formula; space group; functional; harmonic mean of the directional hole effective masses [m_0]
Mo4Se7Te; Pm; r²SCAN+rVV10; 0.949